* aqueous [BiF2(H2O)5]⁺, distorted pentagonal bipyramidal, singlet: ωB97M-V/SMD//B3LYP-D4 with no outer waters intrinsic atomic orbital charge on Bi 1.86 e, mean intrinsic atomic orbital charge per F ligand -0.70 e, mean intrinsic atomic orbital charge per water ligand 0.11 e, intrinsic atomic orbital charge on the most positive H 0.434 e
* [Bi(C2O4)(H2O)6]+ in water, square antiprismatic, singlet, ligand bound by 2 carboxyl O; ligand, in any protonation state: oxalate: ωB97M-V/SMD//B3LYP-D4 with no outer waters intrinsic atomic orbital charge on Bi 1.81 e, intrinsic atomic orbital charge on the oxalate ligand -1.52 e, mean intrinsic atomic orbital charge per water ligand 0.12 e, intrinsic atomic orbital charge on the most positive H 0.433 e
* [Bi(HO2)2(H2O2)(OH)] dissolved in water, distorted seesaw, singlet, ligand bound by 2 O and 1 OH, protonated at O ×3 and coordinated O; ligand, in any protonation state: peroxide: ωB97M-V/SMD//B3LYP-D4 with no outer waters intrinsic atomic orbital charge on Bi 1.75 e, intrinsic atomic orbital charge on the H2O2 ligand -0.03 e, mean intrinsic atomic orbital charge per HO2 ligand -0.62 e, intrinsic atomic orbital charge on the hydroxide ligand -0.49 e, intrinsic atomic orbital charge on the most positive H 0.433 e
* aqueous [Bi(C2H6O7P2)(H2O)6]⁺, dodecahedral, singlet, ligand bound by 2 phosphoryl O, protonated at alcohol O and phosphoryl O ×2; ligand, in any protonation state: 1-hydroxyethane-1,1-diphosphonate: ωB97M-V/SMD//B3LYP-D4 with no outer waters intrinsic atomic orbital charge on Bi 1.81 e, intrinsic atomic orbital charge on the 1-hydroxyethane-1,1-diphosphonate ligand -1.38 e, mean intrinsic atomic orbital charge per water ligand 0.10 e, intrinsic atomic orbital charge on the most positive H 0.437 e